Computed values

Li2BeGeS4 in Pmn21 by HSEsol -> formation energy -1.05 eV per atom